DFT results

With DFT-PBEsol, we obtain for LaYO2Te (I4mm, No. 107) an electron effective mass of 5.10 m_e. With DFT-PBEsol, we obtain for ordered Mg0.5Cd0.5S0.5Se0.5 (Cm, No. 8) an electron effective mass of 0.16 m_e. With DFT-PBEsol, we obtain for KNa3Ag2SbBi (Pm, No. 6) an electron effective mass of 0.23 m_e. With optB88-vdW, we obtain for BaTa2Se3S3 (Cm) an electron effective mass of 0.85 m_e. Calculations on Pb2Sb2O4ICl (Amm2) with AM05 yield an electron effective mass of 0.36 m_e. Calculations on AgSbHF5 (I4mm, No. 107) with DFT-r2SCAN (remark: doubtful) yield an electron effective mass of 0.47 m_e. Calculations on Li3Hg2In3SeS7 (P1) with HISS yield an electron effective mass of 0.24 m_e. Calculations on ScBi2S4Cl (C2/m) with r²SCAN+D3(BJ)-ATM yield an electron effective mass of 0.80 m_e. Calculations on MgAgCl3 (P21/m) with DFT-PBEsol yield an electron effective mass of 0.37 m_e. With HLE17, we obtain for Sr2CaPbSe4 (P2/m, No. 10) an electron effective mass of 0.39 m_e. Calculations on SrAu2SiTe3Se (P1) with DFT-PBEsol yield an electron effective mass of 0.46 m_e. With vdW-DF2, we obtain for Ca2Ti2SnO8 (C2/m) (remark: doubtful) an electron effective mass of 2.28 m_e. Calculations on MgGa2Se3Te (C2, No. 5) with DFT-PBEsol yield an electron effective mass of 0.17 m_e. Calculations on LaIn2ScO6 (P1, No. 1) with DFT-PBEsol yield an electron effective mass of 0.36 m_e. With DFT-PBEsol, we obtain for ordered Hf0.5Zr0.5Mo2O8 (C2, No. 5) an electron effective mass of 1.60 m_e. With TASK, we obtain for Ag2CdSnTeS2Se (Cm, No. 8) an electron effective mass of 0.15 m_e. With DFT-r2SCAN, we obtain for LiFeSn2O6 (R3) (remark: doubtful) an electron effective mass of 3.59 m_e. With DFT-PBEsol, we obtain for MgVO3 (Cmcm, No. 63) (remark: doubtful) an electron effective mass of 2.15 m_e. With DFT-r2SCAN, we obtain for Zn2SeTe (Cm) an electron effective mass of 0.12 m_e. Calculations on ZrPtSe4 (C2/m, No. 12) with r²SCAN+D3(BJ) yield an electron effective mass of 0.51 m_e. Calculations on a nanosheet of FeOCl-type zirconium chloronitride (1-layer-thick film) with r²SCAN+D3(BJ) yield an electron effective mass of 0.37 m_e. Calculations on ordered CdSi0.5Ge0.5P0.5As1.5 (P1, No. 1) with rSCAN yield an electron effective mass of 0.07 m_e. With DFT-PBEsol, we obtain for HgIn2PbBr4 (C2/m, No. 12) an electron effective mass of 0.30 m_e. Calculations on ordered Mg0.1Zn0.4Cd0.1Hg0.4Se0.4Te0.6 (P1, No. 1) with EV93 yield an electron effective mass of 0.08 m_e.